First-principles data

formula, space group, theory, result, observed
Fe₂ON, Cm, r2SCAN+rVV10, density 5.27 g/cm³; cohesive energy 5.13 eV/atom, -
MnCl₂, Pnnm, r2SCAN+U, density 3.06 g/cm³, "MnCl2 (hexagonal, R-3m): density 2.98 g/cm³ (298 K)"